Task: estimate the PBE result for a sheet of GeSb2Te4 (+3% biaxial strain in its plane) (remark: doubtful).
Answer: CBM depth below vacuum 5.28 eV